HSE06 gives a C interstitial in monoclinic HfO2 (lowest-energy state along the hop path) (remark: a rival form or path lies close; not checked against measurements) a lowest principal value of the elastic dipole (positive if it expands the crystal) (charge -2, Fermi level at the valence band top) of 6.4 eV, a middle principal value of the elastic dipole (positive if it expands the crystal) (charge -2, Fermi level at the valence band top) of 11.1 eV and a highest principal value of the elastic dipole (positive if it expands the crystal) (charge -2, Fermi level at the valence band top) of 19.6 eV.